Computed values

Crystal; Space group; Theory; Electron density of states mass [m_e]; Effective density of conduction states at 300 K [per cm³]; Distance to the next conduction band [eV]; Hole mass [m_e]; Hole density of states mass [m_e]; Effective density of valence states at 300 K [per cm³]
ordered RbMg0.5Zn0.5F3; P4/mmm, tetragonal; r²SCAN; 0.53; 9.8e+18; 3.60; 2.2; 3.6; 1.7e+20